Formula	Space group	System	Method	Remark	¹⁷O A-tensor eigenvalue of smallest magnitude [MHz]	Intermediate-magnitude principal value of the ¹⁷O hyperfine tensor [MHz]	¹⁷O HFC principal value A_ii (greatest in magnitude) [MHz]	Core-polarisation term of the isotropic ¹⁷O HFCC [MHz]
monoclinic HfO2	P21/c	vanadium (V, which isn't a vacancy) on Hf's site, charge +2, spin 1/2, about C1 symmetry, nucleus: O with 1 V at 1.87 Å and 3 Hf at 2.29 to 2.78 Å, 2.44 Å from the atom with the most spin	HSE06	a lower, rearranged state exists	-4.22	-5.02	-54.0	14.6